First-principles data

Q: What does PBEsol on rescaled r²SCAN geometries give for a free-standing 1.19 nm diameter [100] nanowire of NiSi in Pnma (48 atoms per repeat, as Ni24Si24, 300 K, current along the wire) (remark: not checked against measurements)?
A: The ballistic conductance G_b is 4.41 G₀, the ballistic conductance per unit cross-sectional area is 0.307 ×10¹⁵ S/m², the ballistic conductance per unit area relative to bulk is 0.470 and the relative conductivity σ/σ_bulk (constant-τ approximation, same τ for both) is 0.196.

Q: What does PBEsol + non-self-consistent spin-orbit coupling on rescaled r²SCAN geometries give for an unsupported nanowire of diameter 1.23 nm with its axis along [100], made of iridium in #225 (32 atoms per unit cell, T = 300 K, transport along the wire axis) (remark: not checked against measurements)?
A: The ballistic conductance G_b is 13.1 G₀, the ballistic conductance per unit cross-sectional area is 0.861 ×10¹⁵ S/m², the ballistic conductance per unit area relative to bulk is 0.442 and the relative conductivity σ/σ_bulk (constant-τ approximation, same τ for both) is 0.148.

Q: What does RPBE on rescaled r²SCAN geometries give for an unsupported nanowire of diameter 1.31 nm with its axis along [111], made of gold in #225 (55 atoms per unit cell, T = 300 K, transport along the wire axis) (remark: not checked against measurements)?
A: The ballistic conductance at E − E_F = -0.2 eV is 6.68 G₀, the ballistic conductance at E − E_F = -0.1 eV is 7.38 G₀, the ballistic conductance at E − E_F = +0.1 eV is 12.4 G₀ and the ballistic conductance at E − E_F = +0.2 eV is 10.8 G₀.

Task: estimate the r²SCAN result for a free-standing 0.49 nm diameter [110] nanowire of CuAl2 in I4/mcm (11 atoms per repeat, as Al7Cu4, 300 K, current along the wire) (remark: not checked against measurements; partly reconstructed from the ideal cut; very sensitive to the Fermi level).
Answer: ballistic conductance G_b 1.29 G₀, ballistic conductance per unit cross-sectional area 0.536 ×10¹⁵ S/m², ballistic conductance per unit area relative to bulk 0.612 and relative conductivity σ/σ_bulk (constant-τ approximation, same τ for both) 0.442

Q: What does PBEsol on rescaled r²SCAN geometries give for a free-standing 0.44 nm diameter [2-1-10] nanowire of Ru in P63/mmc (3 atoms per repeat, 300 K, current along the wire) (remark: not checked against measurements)?
A: The ballistic conductance G_b is 3.17 G₀, the ballistic conductance per unit cross-sectional area is 1.65 ×10¹⁵ S/m², the ballistic conductance per unit area relative to bulk is 1.13, the relative conductivity σ/σ_bulk (constant-τ approximation, same τ for both) is 0.603 and the relative contribution of the majority spin channel to the total ballistic conductance is 38 %.

Q: What does PBEsol on rescaled r²SCAN geometries give for an unsupported nanowire of diameter 1.27 nm with its axis along [111], made of copper in #225 (69 atoms per unit cell, T = 300 K, transport along the wire axis) (remark: not checked against measurements)?
A: The ballistic conductance at E − E_F = -0.2 eV is 11.9 G₀, the ballistic conductance at E − E_F = -0.1 eV is 13.4 G₀, the ballistic conductance at E − E_F = +0.1 eV is 11.1 G₀ and the ballistic conductance at E − E_F = +0.2 eV is 10.8 G₀.

Task: estimate the r²SCAN result for an unsupported nanowire of diameter 1.06 nm with its axis along [100], made of rhodium silicide in #198 (32 atoms per unit cell, composition Rh16Si16, T = 300 K, transport along the wire axis) (remark: not checked against measurements).
Answer: ballistic conductance at E − E_F = -0.2 eV 2.60 G₀, ballistic conductance at E − E_F = -0.1 eV 2.51 G₀, ballistic conductance at E − E_F = +0.1 eV 2.33 G₀ and ballistic conductance at E − E_F = +0.2 eV 2.13 G₀

Q: What does r²SCAN give for a free-standing 0.83 nm diameter [100] nanowire of IrAl in Pm-3m (12 atoms per repeat, as Al6Ir6, 300 K, current along the wire) (remark: not checked against measurements)?
A: The ballistic conductance G_b is 6.83 G₀, the ballistic conductance per unit cross-sectional area is 0.984 ×10¹⁵ S/m², the ballistic conductance per unit area relative to bulk is 3.05 and the relative conductivity σ/σ_bulk (constant-τ approximation, same τ for both) is 2.62.

Q: What does PBEsol on rescaled r²SCAN geometries give for an unsupported nanowire of diameter 0.65 nm with its axis along [100], made of scandium trialuminide in #221 (8 atoms per unit cell, composition Al6Sc2, T = 300 K, transport along the wire axis) (remark: not checked against measurements)?
A: The ballistic conductance at E − E_F = -0.2 eV is 2.69 G₀, the ballistic conductance at E − E_F = -0.1 eV is 3.76 G₀, the ballistic conductance at E − E_F = +0.1 eV is 2.32 G₀ and the ballistic conductance at E − E_F = +0.2 eV is 2.99 G₀.

Q: What does PBEsol + non-self-consistent spin-orbit coupling on rescaled r²SCAN geometries give for a free-standing 1.16 nm diameter [10-10] nanowire of Os in P63/mmc (36 atoms per repeat, 300 K, current along the wire) (remark: not checked against measurements; functionals differ widely on its moments)?
A: The ballistic conductance at E − E_F = -0.2 eV is 5.38 G₀, the ballistic conductance at E − E_F = -0.1 eV is 5.90 G₀, the ballistic conductance at E − E_F = +0.1 eV is 5.67 G₀ and the ballistic conductance at E − E_F = +0.2 eV is 6.72 G₀.

Task: estimate the PBEsol on rescaled r²SCAN geometries result for an unsupported nanowire of diameter 0.93 nm with its axis along [110], made of niobium phosphide in #109 (20 atoms per unit cell, composition Nb10P10, T = 300 K, transport along the wire axis) (remark: not checked against measurements; partly reconstructed from the ideal cut; functionals differ widely on its moments; the k-mesh may miscount a channel).
Answer: ballistic conductance G_b 4.72 G₀, ballistic conductance per unit cross-sectional area 0.548 ×10¹⁵ S/m², ballistic conductance per unit area relative to bulk 7.61 and relative conductivity σ/σ_bulk (constant-τ approximation, same τ for both) 3.85

Task: estimate the RPBE on rescaled r²SCAN geometries result for an unsupported nanowire of diameter 1.02 nm with its axis along [100], made of niobium arsenide in #109 (16 atoms per unit cell, composition Nb8As8, T = 300 K, transport along the wire axis) (remark: not checked against measurements; partly reconstructed from the ideal cut).
Answer: ballistic conductance G_b 2.54 G₀, ballistic conductance per unit cross-sectional area 0.238 ×10¹⁵ S/m², ballistic conductance per unit area relative to bulk 4.44, relative conductivity σ/σ_bulk (constant-τ approximation, same τ for both) 1.82 and relative contribution of the majority spin channel to the total ballistic conductance 52 %